{"compound": "LaZnSi", "space_group": "P6_3/mmc", "method": "r2SCAN meta-GGA", "V/N [Å3/atom]": 22.5}
{"compound": "Li3Co(BO3)2", "space_group": "P-1", "method": "r2SCAN+U", "V/N [Å3/atom]": 9.7}